First-principles data

According to r2SCAN, an N dangling bond (backed by two Si) with added Cl near the interface of Si4O5N2 on Si(001) (4.5 Å into the amorphous Si4O5N2 from interface 2) (remark: one site in one model; the site was built around H, so may be tight; a lower structure may be missing; not checked against measurements) has a binding energy relative to an isolated Cl atom with the Fermi level at the Si valence band maximum (positive = bound) of 1.83 eV, a chlorine binding energy referenced to the free atom for a Fermi level in the middle of the silicon band gap (positive when bound) of 1.45 eV and a binding energy relative to an isolated Cl atom with the Fermi level at the Si conduction band minimum (positive = bound) of 1.07 eV.